LaZn3Ga [I4mm]
functional: PET-OMat-S (machine-learned potential)
shear modulus (Hill average): 35.73 GPa
Young's modulus (Hill average): 91.04 GPa
elastic constant C11: 122.0 GPa
elastic constant C12: 26.71 GPa
elastic constant C13: 53.70 GPa
elastic constant C33: 91.73 GPa

Al$_3$Si [No. 221], at the lattice parameters of Al$_3$Ge
functional: WC
remark: doubtful
density of states within about 0.2 eV of the Fermi level: 0.455 states/eV per atom
mean Fermi velocity: 9.907 10⁵ m/s

SnI2 [P3m1]
functional: r²SCAN+rVV10
remark: without LO-TO splitting
top optical phonon: 152 cm-1

Pb$_2$Fe [No. 136]
functional: PBEsol
remark: not the ground state
energy of formation: 0.4 eV/atom